{"compound": "orthorhombic FeNbO4", "space_group": "#65", "method": "PBEsol", "remark": "not the ground state; doubtful", "electronic density of states near the Fermi level (within about 0.2 eV) [states/eV per atom]": 0.283, "DOS spin polarization near EF [%]": -27.43}
{"compound": "Pt2Si", "space_group": "I4/mmm", "system": "(101) surface, 9.8 Å film", "method": "WC", "electronic density of states near the Fermi level (within about 0.2 eV) [states/eV per atom]": 0.279}
{"compound": "Zr2CSn MAX phase", "system": "(11-20) slab, film thickness 5.0 Å", "method": "PBE", "electronic density of states near the Fermi level (within about 0.2 eV) [states/eV per atom]": 0.595}
{"compound": "monoclinic MnRuP2", "space_group": "#11", "system": "(001) slab, film thickness 18.0 Å", "method": "PBE", "remark": "doubtful", "electronic density of states near the Fermi level (within about 0.2 eV) [states/eV per atom]": 0.752}
{"compound": "alpha-MoB2", "method": "PBEsol", "electronic density of states near the Fermi level (within about 0.2 eV) [states/eV per atom]": 0.482, "mean Fermi velocity ⟨vF⟩ [10⁵ m/s]": 6.539}
{"compound": "tetragonal Co2HfSi2", "space_group": "#139", "system": "(100) slab, film thickness 3.7 Å", "method": "PBE", "electronic density of states near the Fermi level (within about 0.2 eV) [states/eV per atom]": 0.831}
{"compound": "orthorhombic TiTaAl4", "space_group": "#38", "system": "(010) slab, film thickness 3.9 Å", "method": "PBE", "electronic density of states near the Fermi level (within about 0.2 eV) [states/eV per atom]": 0.711}
{"compound": "monoclinic NbWS4", "space_group": "#8", "method": "r2SCAN+rVV10", "electronic density of states near the Fermi level (within about 0.2 eV) [states/eV per atom]": 0.408}